DFT results

r²SCAN+rVV10 run on SrThP2 [R-3m] finished: decomposition energy (negative if stable) = -101 meV per atom